## C12H7NO3 (P-1), at 1 GPa
HISS results
calculated band gap: 3.12 eV

## Ca2GeS4 (P21/m), at the lattice parameters of Sr2GeS4
B3LYP results
calculated band gap: 3.53 eV

## Co7Ge3Si (P-6m2)
PBEsol results
calculated band gap: 0.00 eV

## Pb7Se3Te4 (R-3m)
HSE06 results
calculated band gap: 1.03 eV